First-principles data

## In4As3Sb (R3m)
DFT-PBEsol results
ΔE<sub>f</sub>: -0.15 eV/atom

## Rb<sub>3</sub>CrS<sub>4</sub> (I-43m)
SevenNet-l3i5 (machine-learned potential) results
ΔE<sub>f</sub>: -0.94 eV/atom

## KNi<sub>2</sub>Se<sub>2</sub> (I4/mmm)
DFT-PBEsol results
ΔE<sub>f</sub>: -0.53 eV/atom

## PdAgZnGa (F-43m)
DFT (r2SCAN) results
ΔE<sub>f</sub>: -0.28 eV/atom

## pyrochlore Pb<sub>2</sub>Ta<sub>2</sub>O<sub>7</sub>
DFT (r2SCAN) results
ΔE<sub>f</sub>: -2.49 eV/atom

## Al<sub>7</sub>PAs<sub>6</sub> (R3m)
DFT (LDA) results
remark: doubtful: it includes the strain energy of another functional's geometry
ΔE<sub>f</sub>: -0.51 eV/atom

## TiMoMgC (P63mc)
DFT (LDA) results
remark: doubtful: it includes the strain energy of another functional's geometry
ΔE<sub>f</sub>: -0.32 eV/atom

## NaInAs (C2/m)
hybrid DFT (HSE06) results
remark: doubtful: it includes the strain energy of another functional's geometry
ΔE<sub>f</sub>: -0.42 eV/atom

## ordered ZrW<sub>0.5</sub>Mo<sub>0.5</sub> (P4mm)
DFT-PBEsol results
ΔE<sub>f</sub>: 0.02 eV/atom

## SrY<sub>2</sub>F<sub>8</sub> (P4/mmm)
SevenNet-l3i5 (machine-learned potential) results
ΔE<sub>f</sub>: -4.07 eV/atom

## Ti2MnAu9 (P4/mmm)
PET-OMat-S (machine-learned potential) results
ΔE<sub>f</sub>: -0.12 eV/atom

## ordered In<sub>0.5</sub>Ga<sub>0.5</sub>As (P3m1)
SCAN results
ΔE<sub>f</sub>: -0.31 eV/atom

## Mg<sub>2</sub>Be<sub>3</sub>SSe<sub>4</sub> (R3m)
PET-OMat-S (machine-learned potential) results
ΔE<sub>f</sub>: -0.92 eV/atom

## Y4CoRh5Sn4 (Pm)
PET-OMat-S (machine-learned potential) results
ΔE<sub>f</sub>: -0.74 eV/atom

## Au₄InGaAl₂S₈ (#38)
SCAN results
remark: doubtful: it includes the strain energy of another functional's geometry
ΔE<sub>f</sub>: -0.55 eV/atom

## In6AlP2Sb5 (R3m)
hybrid DFT (HSE06) results
remark: doubtful: it includes the strain energy of another functional's geometry
ΔE<sub>f</sub>: -0.21 eV/atom